Calculated properties

C interstitial at the Σ5 (210)[001] symmetric tilt GB of L12 Al$_{3}$Sc, with 0.89 solute atoms per square nanometre
functional: r2SCAN
remark: not checked against measurements
segregation energy from the same sort of site in bulk Al3Sc (negative if bound) (most stable site): -0.41 eV